Computed values

crystal, space group, case, method, remark, specific surface energy [J m-2], expt.
niobium manganese phosphide NbMnP, No. 62, "(0 1 0) surface plane, 3.6 Å film", r²SCAN, doubtful: it includes the strain energy of another functional's geometry, 2.3, -
NbCrP, Pnma, "(001) surface, 3.7 Å film", CHGNet 0.3.0 (machine-learned potential), -, 1.6, -
HfTiO4, Pmn21, "(100) surface, 3.9 Å film", SevenNet-l3i5 (machine-learned potential), -, 0.4, -
ZrOS, No. 198, "(0 0 1) surface plane, 5.6 Å film", SevenNet-0+D3(BJ) (machine-learned potential), -, 1.6, -
CrMnTe2, P-3m1, "(10-10) surface, 7.1 Å film", GGA-PBE, doubtful: it includes the strain energy of another functional's geometry, 0.5, -
fcc Ni, -, "(1 1 1) surface plane, 6.1 Å film", GGA-PBE, -, 1.9, Ni (Fm-3m): mean surface energy = 2.28 J/m² (solid-vapor surface)
β-Hg, No. 139, "(1 0 1) surface plane, 12.5 Å film", GGA-PBE, doubtful: it includes the strain energy of another functional's geometry, 0.0, -
θ-Al2O3, No. 12, "(0 0 1) surface plane, 10.9 Å film", MACE-MPA-0+D3(BJ) (machine-learned potential), -, 1.7, Al2O3 (phase not stated): mean surface energy = 0.905 J/m² (polycrystal)
karrooite (MgTi2O5), No. 63, "(0 0 1) surface plane, 15.2 Å film", LDA, doubtful: it includes the strain energy of another functional's geometry, 1.6, -
aluminum tantalum oxide AlTaO4, No. 60, "(0 1 0) surface plane, 11.4 Å film", GGA-PBE, -, 1.1, -
GaAl2P2As, No. 156, "(11-20) surface plane, 7.8 Å film", MACE-MPA-0 (machine-learned potential), -, 0.7, -
L12 MnNi3, Pm-3m, "(111) surface, 8.2 Å film", RPBE, doubtful: it includes the strain energy of another functional's geometry, 1.8, -